Calculated properties

lone P adatom on the bare (001) facet of tetragonal W2N (isotypic with β-Mo2N) by rev-vdW-DF2 (remark: the surface is metastable, as it has a lower form) => distance to the nearest W atom (at its lowest site) 2.51 Å, height above the clean surface's outermost atom (at its lowest site) 1.26 Å, Bader charge (at its lowest site) -0.76 e, magnitude of its Hirshfeld spin moment (at its lowest site) 0.00 μB
a single O adatom on W(100) by r2SCAN+rVV10 (remark: the slab's magnetism may be an artefact) => distance to the nearest W atom (at its lowest site) 1.93 Å, height above the clean surface's outermost atom (at its lowest site) 1.45 Å, Bader charge (at its lowest site) -1.09 e, magnitude of its Hirshfeld spin moment (at its lowest site) 0.00 μB